Q: What does LDA give for Fe2Pt3 in R-3m (alternating spin-up and spin-down (11-20) planes) (remark: doubtful)?
A: The density is 17.51 g/cm³ and the mean distance to the nearest neighbour is 2.506 Å.